Task: estimate the transition-state theory on optB88-vdW//r²SCAN+rVV10 (no better than guessing on published processes) result for the initial uptake of MoCl5 after the inhibitor acetone (100 Pa; a layer with a one-molecule gap in each cell wherever it stays) on bare Mo(110) as against amorphous SiO₂ with 4.1 × 10¹⁴ OH/cm² (under 10 Pa of precursor) (remark: r2SCAN+rVV10 missed its lab check on sticking probabilities; first steps on ideal surfaces, not a film's selectivity; one patch of a glass that a learned potential made; the slab has a lower form; this approach missed its lab check on selectivity; uptake on Mo(110) is rough; uptake on SiO2 may be too low).
Answer: orders of magnitude by which uptake on Mo(110) is faster than on SiO₂ at 250 °C 0.0, orders of magnitude by which uptake on Mo(110) is faster than on SiO₂ at 400 °C 0.4 and orders of magnitude by which uptake on Mo(110) is faster than on SiO₂ at 550 °C 1.0

Q: What does DFT-HSE06 give for a Si dangling bond (backed by two Ge and one O) with Sb in place of the Si near the interface of HfO2/SiO2 on Si0.75Ge0.25(001) strained to Si (in Si₀.₇₅Ge₀.₂₅, 0.4 Å from interface 4 (lower (001) face of Si₀.₇₅Ge₀.₂₅, against SiO₂)) (remark: one site in one model; shallow levels aren't counted)?
A: The defect charge q stable over the whole Si₀.₇₅Ge₀.₂₅ bandgap is 0.00 e.

Q: What does HSE06//r²SCAN+rVV10 give for the reaction H(g) → H(surface) on 4H-SiC(0001), with one H on each top Si atom, after adsorbing 4.1 H per nm² (0.98 nm² surface cell) (remark: r2SCAN+rVV10 missed its lab check on metals; a rebuilt layer, which a real surface needn't reach; on the hexagonally stacked one of this polytype's two terraces)?
A: The average reaction energy from zero to this coverage is -1.85 eV.

Q: What does DD-r²SCAN give for Br on O's site in monoclinic HfO2 [P21/c] (on the O site with 3 Hf neighbours at a mean 2.08 Å, net spin 1 μB at charge +2 and 0 μB at charge +1) (remark: it has rearranged away from the named sites; one charge is never the lowest (negative U))?
A: The E(2+/+) - E_VBM is 1.07 eV and the E_CBM - E(2+/+) is 5.51 eV.

Task: estimate the rev-vdW-DF2 result for the surface reaction NH₃* + O* ⟶ NH₂* + OH* on the Ni(111) slab.
Answer: stretched N-H bond length in the TS geometry (bond breaking) 2.39 angstrom, transition-state H–O distance for the bond being formed 0.98 angstrom, TS imaginary mode frequency with a frozen slab (absolute value) 167 1/cm, q_Bader(ads) at the TS -0.86 e and zero-point energy correction to the forward activation energy -0.12 eV

Task: estimate the HSE06 on r²SCAN geometries result for a Zn atom (bonded to 3 O; to 4 O without the defect; 2.61 Å from the defect) at an O vacancy holding one H (charge -1; as H on metal; the missing O was bonded to 1 Ga and 3 Zn; nearest metals Ga at 1.8 Å, Zn at 1.9 Å, Zn at 2.2 Å, Zn at 2.6 Å and Zn at 3.3 Å) in amorphous mixed oxide of indium, gallium and zinc in the atomic proportions 1:3:6 (remark: such values missed their lab check; a learned potential made the glass; metals trap two of the electrons, and in HSE06 such forms are almost never as stable as charge +1).
Answer: ⁶⁷Zn quadrupole coupling constant (C_Q) 52.7 MHz

Q: What does DFT-PBEsol give for (Ca, Hf)-codoped w-AlN with Ca on 12.5% and Hf on 12.5% of cation sites (no applied stress, one SQS realization with cell contents Al₃₆Ca₆Hf₆N₄₈)?
A: The v_L along c at constant D is 7.70 km/s.

Task: estimate the TASK on r²SCAN+rVV10 geometries result for a shorted Hf₀.₅Zr₀.₅O₂-based FeCAP (Pca21 phase, (111) orientation) with Ir(111) electrodes (6 cation layers thick, ordered alloy, fcc Ir strained to match the film, abrupt interfaces, single domain, polarization relative to cubic fluorite) (remark: not checked against measurements).
Answer: normal component of the electric field within the film (negative if directed against the polarisation) 1.0 MV/cm